Computed values

Formula  Symmetry  Case  Theory  Remark  Result
gas-phase dissociative electron attachment e⁻ + MgMe2 → MgMe⁻ + CH3  -  -  CCSD(T)//ωB97X-D3(BJ)  not checked against measurements  thermochemical reaction threshold ΔE(0 K) 1.81 eV
zinc-blende ZnS  F-43m  Na_Zn–H_i center, charge 0, C3v symmetry, local vibrational mode: the highest of 8, mainly a stretch of S-H  RPBE at r2SCAN's lattice  -  harmonic wavenumber for a supercell of 64 lattice sites with single-k-point sampling 2558 cm⁻¹
interstitial B at the coincidence interface of Al-terminated θ-CuAl2(001) with O-terminated α-quartz SiO2(0001)  -  A = 1.08 nm² per solute, coincidence lattice of 3:5 surface meshes, azimuthal rotation 15°, SiO2 strained by 3.5% and -0.4%  PBEsol  the same calculation in r2SCAN missed its lab check; an idealized interface, with no sites tried inside the SiO2; the partner has distorted; the conductor would break within itself first; the fracture surfaces are metastable; the bare oxygen-rich face may have a lower form  Rice-Wang change in work of separation per solute atom, solute on the CuAl2 fracture surface (negative if embrittling) 0.62 eV
Al2O3 in non-crystalline form  -  one Ar atom, at the TS, bottleneck of one cell, d(center–nearest atom) = 2.03 Å in the unperturbed host, guest–host d_min = 2.37 Å for Ar···Al  r2SCAN+rVV10  a learned potential made the glass; bonds of the glass change; the gas only turns or shifts at the saddle  Ar Bader charge -0.09 e; maximum displacement d_max of any glass atom 0.94 Å; distortion energy of the glass matrix 2.43 eV; locked-in strain energy following removal of the guest species 0.14 eV
gaseous TiCl3(OiPr)⁺  -  doublet, cation of: trichloro(isopropoxo)titanium  ωB97X-D3(BJ)  the ion is at best metastable  q_Hirshfeld(Ti) 0.54 e; least positive chlorine partial atomic charge (Hirshfeld) -0.03 e; max. Hirshfeld charge on one Cl atom -0.02 e; q_Hirshfeld(OiPr) 0.53 e; Hirshfeld spin population on the Ti atom 0.00; least positive Hirshfeld spin population of any chlorine atom 0.00
non-crystalline In–Ga–Zn oxide with [In]:[Ga]:[Zn] = 2:1:3  -  O atom (bonded to 1 In, 1 Ga and 1 Zn; 3.24 Å from the defect) at an O vacancy holding one H (charge +1; as H on metal; the missing O was bonded to 2 In, 1 Ga and 1 Zn; nearest metals In at 2.1 Å, In at 2.3 Å, Ga at 2.3 Å, Zn at 3.0 Å and Zn at 3.4 Å)  HSE06 on r2SCAN geometries  such values missed their lab check; a learned potential made the glass  ¹⁷O QCC (C_Q) 4.73 MHz
splitting of OF(g) into atomic oxygen and atomic fluorine  -  -  CCSD(T)//ωB97X-D3(BJ)  not checked against measurements  0 K bond dissociation energy 2.12 eV
HF on hydroxyl-covered β-Ga2O3(010), terminal OH density 5.8 nm⁻², bridging OH density 5.8 nm⁻²  -  molecular adsorbate, areal density 0.73 nm⁻²  r2SCAN+rVV10  at best metastable, as a reacted form is lower in r2SCAN+rVV10  adsorbate charge state from Bader charge analysis (net charge, electron gain negative) -0.08 e; change in vacuum level on adsorption 0.25 eV
coincidence interface of Rh(111) with bcc Ta(110)  -  6:5 surface unit cells, twist angle 19.5°, in-plane strain in Ta of -0.4% and -2.4%  PBEsol  the same calculation in r2SCAN missed its lab check; an idealized interface  thermodynamic work of adhesion 5.51 J/m2
Pnma Rh2Si(010) under a thin melt-quenched TiN layer  -  layer of 45 atoms per nm², mean of 2 samples, 80 Å² surface cell  r2SCAN  not checked against measurements; a learned potential made the layer; so thin a layer can crystallize, which makes the result depend on the cell; a wider cell would probably scatter more  share of surface-reflected electrons that conserve k∥ 0.68; fraction of electrons undergoing interband reflection 0.56
gaseous Hf(MeCp)(NMe2)2  -  name: bis(dimethylamido)(methylcyclopentadienyl)hafnium  r2SCAN-D4//ωB97X-D3(BJ)  not checked against measurements; more diffuse functions might bind the anion more  adiabatic electron affinity (AEA) 0.06 eV; VDE of the anion 0.11 eV
the aqueous cleavage of the Si-O bond of Si(OH)F2-OSi(OH)3 (a cluster model of SiO2) by water (helped by H3PO4)  -  3 further explicit waters, etchant at 1 mol/L, an alternative to the lowest path found, associative path  PBE0-D3(BJ)/SMD//B3LYP-D4  this method missed its lab check  Gibbs free energy barrier at 25 °C (largest rise from the reactants or any preceding minimum) 63.3 kJ mol⁻¹
molybdenum disilicide  -  step running along the [1-10] direction on the (110) facet, C11b structure, unreconstructed, one layer high, from the vicinal (1 1 -1) surface with terraces 7.8 Å wide, third lowest-energy edge termination in PBEsol at midway chemical potentials, whose least coordinated atom is Mo with 5 neighbours, with 1 fewer Si atom per period than the crystal and its terraces would have, mean over the Si atoms with 8 neighbours within 3.13 Å  PBEsol  -  displacement Δz from the ideal bulk site along the outward normal of the vicinal surface -0.04 Å; average relative bond-length change Δd/d_bulk -0.4 %
regular Zn-O bond near the a-HfO2/a-InGaZn4O7 interface  -  0.2 Å into the amorphous HfO2 from interface 1, total charge 0, reaction: Zn-O + H2 → Zn-H + H-O  RPBE  one path at one site in one model; an end point may not be fully relaxed; not checked against measurements  activation energy of the reverse reaction 1.00 eV
low-density amorphous structure of InGaZnO4 at 5.24 grams per cubic centimetre  -  O atom (bonded to 1 Ga and 3 Zn; to 1 Ga and 2 Zn without the defect; 2.58 Å from the defect) at interstitial H (charge -1; as H on metal; nearest metals Zn at 1.6 Å, Zn at 1.7 Å, Ga at 2.7 Å, Zn at 3.1 Å and In at 3.1 Å)  HSE06 on r2SCAN geometries  such values missed their lab check; a learned potential made the glass; usually not the lowest form at this charge; the sign means little, as η is near 1  ¹⁷O QCC (C_Q) -2.58 MHz
β-MgPd3  -  -  RPBE  not checked against measurements  λep 0.266; transport lambda from the Eliashberg transport spectral function, 2∫α²_trF(ω)/ω dω 0.291; ω_log 11.0 meV
Ca_Ga substitutional defect at the 180° DW on (10-10) in wz-GaN  -  IDB* zigzag inversion boundary, net charge -1 on the defect, defect density on the wall 1 per 99 Å², wall moving as a whole flat front  PBEsol on r2SCAN+rVV10 geometries  not checked against measurements; uncorrected for its images' field, which can attract the wall  barrier to the wall stepping through the defect in the more favourable direction 3.235 eV; energy barrier for the domain wall to step through the defect in the harder direction 3.599 eV; overall barrier to wall passage through the defect, lower-barrier direction 3.568 eV; overall activation energy for the domain wall to cross the defect, harder direction 3.599 eV
MoO2Cl2 adsorbate on the clean (111) surface of platinum  -  molecular adsorbate, areal density 0.94 nm⁻²  r2SCAN+rVV10  the program warned about an electronic state; partly dissociated, with a bond stretched by over 18%  E_def(surface) 0.24 eV; adsorbate contribution to the deformation energy 3.33 eV; interaction energy of adsorbate and substrate frozen in their adsorbed geometries -5.28 eV; nonlocal dispersion contribution to the adsorption energy -0.69 eV; change in zero-point vibrational energy on adsorption 0.01 eV; maximum harmonic frequency of the adsorbate 1000 cm⁻¹
native copper oxide modeled as Cu2O(100) with 5.6 bridging OH nm⁻²  -  reaction Hf(NEtMe)4 → Hf(NEtMe)3* + NEtMe* (with further changes of bonds; Hf(NEtMe)4 = tetrakis(ethylmethylamido)hafnium), 1.43 nm² periodic slab, gas held at 10 Pa  transition-state theory on HSE06-D3(BJ)//r2SCAN+rVV10  r2SCAN+rVV10 missed its lab check on sticking probabilities; a higher saddle may lie on the way; an unconfirmed saddle; from a constrained structure, not a true saddle; with estimated vibrations  log10 k_fwd (k_fwd in s⁻¹, adsorbed reactant) at 250 °C 6.8
CCHCCHCHCC* → CHCCHCHCC* + C* on Ru(10-11)  -  -  RPBE//rev-vdW-DF2  -  energy barrier for the surface reaction from the adsorbed initial state 0.97 eV
substrate-free ZrO2 film 2 cation layers thick, cut parallel to the (001) plane of the monoclinic P21/c crystal  -  H2O coverage of 2 per 27 Å² on each side  r2SCAN+rVV10  not checked against measurements; sensitive to the arrangement of H; the k-mesh can miss a band edge  ionisation potential averaged over the two faces 6.52 eV; EA (average of both surfaces) 2.10 eV; calculated electronic band gap (counting any surface states) 4.4 eV
gaseous AsMe2(NCO)⁻  -  doublet, in loosely held pieces, anion of: (isocyanato)dimethylarsine  ωB97X-D3(BJ)  -  minimum internuclear distance r_min(As–C) 1.961 Å; arsenic–nitrogen distance 2.935 Å
geminal-silanol-terminated α-quartz SiO2(0001) (9.7 OH nm⁻²)  -  etch step (*O)2Si(OH)2 + H3PO4(g) → (*O)Si(OH)2(OPO(OH)2) + *OH (H3PO4 breaking the Si-O back bond), 1.44 nm² surface cell  r2SCAN+rVV10  -  ZPE correction to the activation energy from the adsorbed state 0.01 eV; ZPE(TS) − ZPE(separated reactants) 0.06 eV; zero-point vibrational energy (ZPVE) correction to the pre-reaction adsorption energy 0.05 eV; zero-point energy difference, product minus isolated reactants 0.08 eV
NH2 on Al3Sc(111) with mixed Al/Sc termination  -  surface cell area 1.16 nm²  RPBE//rev-vdW-DF2  not checked against measurements  E_f per adsorbate at 11.2 nm⁻² (average, referenced to NH3(g) and H2(g)) -0.11 eV; E_f per adsorbate at 12.1 nm⁻² (average, referenced to NH3(g) and H2(g)) 0.04 eV
β-Si3N4(0001) surface with 6.0 NH2 groups and 6.0 NH groups per nm²  -  etch step (*N)2(*NH)ZrF + H2O(g) → (*N)2ZrF(OH)···*NH2 (H2O adding across the Zr-N back bond (to *NH); Zr in place of the reacting Si atom; the site also has a dative bond to *NH), 1.50 nm² surface cell  r2SCAN+rVV10  charges from the smooth valence density  q_Bader(TS) summed over the atoms from the gas -0.09 e; q_Bader summed over the atoms from the gas (adsorbed product state) -0.20 e
adsorbed COH on Mo(321)  -  -  optB88-vdW//rev-vdW-DF2  the same calculation in rev-vdW-DF2 missed its lab check  formation energy (gas-phase references: CH4, H2O, H2) 0.98 eV
amorphous In-Zn oxide (In:Zn = 1:3)  -  O atom (bonded to 1 In and 3 Zn; 3.58 Å from the defect) at an O vacancy (charge +2; the missing O was bonded to 2 In and 2 Zn; nearest metals In at 2.1 Å, Zn at 2.6 Å, Zn at 2.6 Å, In at 2.7 Å and Zn at 3.2 Å)  HSE06 on r2SCAN geometries  such values missed their lab check; a learned potential made the glass; includes a lasting rearrangement of the glass  ¹⁷O QCC (C_Q) 1.69 MHz
bimolecular gas-phase addition step SiH2Cl2 + MoO2Br2 → MoO(SiH2ClO)Br2Cl  -  -  PW6B95-D3(BJ)//ωB97X-D3(BJ)  not checked against measurements  ΔHr(T = 298 K) -25.2 kJ mol⁻¹
the reaction TiBr2* → TiBr* + Br* on Si-terminated TiSi(210) (axes b < c < a)  -  -  optB88-vdW//rev-vdW-DF2  the same calculation in rev-vdW-DF2 missed its lab check; the saddle has no imaginary mode on a rigid slab; the top lies below the separated reactants or products  energy barrier for the surface reaction from the adsorbed initial state 0.96 eV
anatase TiO2 supercell of 8 formula units with 1 Al and 1 P substituting for Ti  -  stress-free P1 structure, lowest-energy arrangement identified  r2SCAN+rVV10  not checked against measurements  O character of the VBM 0.95; proportion of the conduction band edge derived from titanium states 0.97
borophosphosilicate glass with three B and two P to 14 Si (modelled as Si28B6P4O75)  -  reaction Si-O + NH3 → Si-NH2 + H-O of one molecule with one Si-O bond, lowest found in a search over such bonds  PBE0-D3(BJ) on r2SCAN+rVV10 geometries  the same calculation in r2SCAN+rVV10 missed its lab check on reaction energies; the glass is a bond-switching model  energy of reaction from the separated gas molecule and glass, negative when energetically favored -0.30 eV
Cl-loss channel forming SeO⁻ in DEA to gaseous SeOCl  -  -  PBE0-D3(BJ)//ωB97X-D3(BJ)  not checked against measurements  thermochemical reaction threshold ΔE(0 K) 0.98 eV